First-principles data

- S on the Ru site at the coincidence interface between RuAl(110) and Ti-terminated TiN(111), one solute atom per 1.64 nm², matched at 13:21 surface cells, rotated by 11.3°, TiN strained by 1.7% and -1.2%: r²SCAN (remark: this method missed its lab check; an idealized interface, with no sites tried inside the TiN; the conductor would break within itself first) change in Griffith work of interfacial separation per solute atom (Rice-Wang, negative if embrittling), solute on the RuAl fracture surface -1.48 eV, shift in the work of separation per unit interface area due to segregation, for cleavage leaving the solute on RuAl -0.14 J/m^2
- wurtzite AlN(0001) thin-film capacitor with its top and bottom Cu(001) electrodes shorted together, 8 cation planes thick, fcc Cu strained to fit the film, abrupt single-domain model: PBEsol on r2SCAN+rVV10 geometries (remark: the same calculation in HSE06 missed its lab check; the electrode is strained by up to 6.4%) Φn (P pointing away from the interface) 2.97 eV, electron barrier height for polarization directed toward the interface 2.16 eV, hole Schottky barrier height with polarization pointing away from the interface 1.22 eV, hole barrier Φh at the interface with positive bound polarization charge 2.04 eV
- CH3CHC(O)CCHCHC/Ir(111): rev-vdW-DF2 (remark: this method missed its lab check) energy of formation from CH4(g), H2O(g) and H2(g) 6.68 eV
- Li and Ti co-doped wurtzite GaN (4.17% and 8.33% of cation sites, respectively), stress-free, one quasi-random Ga42Ti4Li2N48 cell: HSE06 (remark: this method missed its lab check) theoretical band gap (counting any defect levels) 2.95 eV
- a proton bound to N at the 180° domain wall on (10-10) in wurtzite AlN, the zigzag inversion boundary IDB*, charge +1, one defect per 93 Å² of wall, wall moving held flat: LDA on r2SCAN+rVV10 geometries (remark: not checked against measurements) intrinsic domain-wall motion barrier (no defect) for the same wall area 2.976 eV
- the gas-phase ion-pair formation e⁻ + WPhCl5 → WPhCl4⁺ + Cl⁻ + e⁻: PBE0-D3(BJ)//ωB97X-D3(BJ) (remark: not checked against measurements) reaction threshold energy from thermochemistry at 0 K 6.11 eV
- GaMe3 adsorbed on a free monolayer of WS2, coverage 0.72 per nm², intact: r2SCAN+rVV10 minimum nonbonded Ga(ads)···S(surf) distance 3.05 Å
- an O vacancy near the interface of SiO2 on Si0.75Ge0.25(001) strained to Si, 0.9 Å into the Si0.75Ge0.25 from interface 1, total charge +1, reaction: Si-H-Si → Si-Si + H on a nearby anion: HSE06 (remark: one path at one site in one model; not checked against measurements) activation energy of the forward reaction 1.76 eV, ETS − EFS 1.02 eV, ΔE_rxn 0.74 eV
- alpha-quartz SiO2 in P3221, Ge on Si's site next to interstitial Na, charge +1: r²SCAN (remark: such values missed their lab check) initial-state chemical shift of the oxygen 1s binding energy for one atom 3.3 Å from the centre of the defect, referenced to the perfect lattice 1.10 eV, Si 2p binding energy shift from the defect-free crystal in the initial-state approximation, for one atom 3.4 Å from the defect centre (lower value of 2 site types at this distance) 1.03 eV, Si 2p BE shift vs. defect-free bulk in the initial-state approximation (single atom 3.4 Å from the defect centre, higher-valued of 2 environments at this distance) 1.09 eV, initial-state chemical shift of the oxygen 1s binding energy for one atom 3.4 Å from the centre of the defect, referenced to the perfect lattice 1.24 eV, initial-state chemical shift of the silicon 2p binding energy for one atom 3.9 Å from the centre of the defect, referenced to the perfect lattice 0.66 eV, initial-state chemical shift of the oxygen 1s binding energy for one atom 4.0 Å from the centre of the defect, referenced to the perfect lattice 1.17 eV
- the reaction cyclo[CH(SiH3)CHCHCHCH]* → cyclo[CH(SiH2)CHCHCHCH]* + H* on Si-terminated MnP-type RhSi(011) (axes b < a < c): r2SCAN+rVV10//rev-vdW-DF2 (remark: not checked against measurements; a pose with a barely broken bond is lower) reaction energy with each species adsorbed separately -1.11 eV
- single layer of SnS-type SnS, at +2% biaxial strain, relaxed from a polar start: PBEsol with spin-orbit coupling (remark: not checked against measurements) valence band maximum relative to the vacuum above (at 0.79 of the way from Γ to X) -4.647 eV, conduction band minimum relative to the vacuum above (at 0.80 of the way from Γ to X) -3.372 eV
- amorphous gallium zinc oxide with an atomic Ga:Zn ratio of 2:1, O atom (neighbours Ga at 1.85 Å (which has 4 O), Zn at 1.91 Å (4 O), Ga at 1.92 Å (5 O); 2.63 Å from the defect) at an O vacancy (charge +1; the missing O was bonded to 3 Ga; nearest metals Ga at 1.9 Å, Ga at 2.1 Å, Ga at 2.4 Å, Ga at 2.8 Å and Zn at 3.1 Å): LAK on r2SCAN geometries (remark: not checked against measurements; a learned potential made the glass; this form is never the stable one in HSE06) isotropic component of the ¹⁷O hyperfine tensor -44.5 MHz, principal ¹⁷O hyperfine coupling constant of smallest magnitude -31.7 MHz, principal value of A(¹⁷O) with the second-largest magnitude -32.4 MHz, largest-magnitude principal component of the oxygen-17 hyperfine interaction -69.5 MHz
- Ru(0001) surface with a monolayer of hydrogen adsorbed at fcc hollow sites, O atom (bonded to O, and to 2 Ru of the surface) of intact adsorbed O2, coverage 0.99 per nm²: RPBE ΔSCF on r2SCAN+rVV10 geometries (remark: at best metastable, as a reacted form is lower; a bond of the surface opens) oxygen 1s electron binding energy below the Fermi level after calibration against a single experimental peak 531.40 eV
- Cu in Fm-3m, free-standing 1.86 nm thick (111) film, 9 atomic layers, with 9 N atoms/nm² adsorbed in an ordered layer on the top face: RPBE on rescaled r2SCAN geometries (remark: not checked against measurements) surface binding energy per adsorbed N atom with respect to ½ N2 (negative if favourable, not ZPE-corrected) 2.21 eV
- gas-phase reaction AlH2(CH3CH(CH3)O) → AlH3 + CH3C(CH3)O: transition-state theory on PBE0-D3(BJ) with Lindemann falloff (remark: the same calculation in ωB97M-V missed its lab check on main-group rates; the saddle lies below the separated products) decadic logarithm of the maximum rate coefficient in s⁻¹ at 300 °C in 100 Pa of N2 0.7
- amorphous In-Ga-Zn-O (In:Ga:Zn = 2:2:1), O atom (bonded to 1 In and 2 Ga; 3.32 Å from the defect) at interstitial H (charge +1; as a hydroxyl; nearest metals In at 2.4 Å, In at 2.6 Å, Ga at 2.7 Å, In at 3.1 Å and In at 3.3 Å): LAK on r2SCAN geometries (remark: such values missed their lab check; a learned potential made the glass; includes a lasting rearrangement of the glass) ¹⁷O quadrupolar coupling constant C_Q 3.57 MHz